Calculated properties

bare Cu(111), reaction Hf(OtBu)4 → C16H35HfO4* + H* (by C-H scission; Hf(OtBu)4 = tetrakis(tert-butoxo)hafnium) at a full inhibitor layer of pyridine (bound by pyridine → C5H4N* + ½ H2; 4.7 per nm²), less one molecule per cell,, 1.48 nm² cell by r2SCAN+rVV10 => transition-state Bader charge of the reacting Cu atom 0.19 e, transition-state Bader charge of the reacting C atom -0.18 e, transition-state Bader charge of the reacting H atom -0.13 e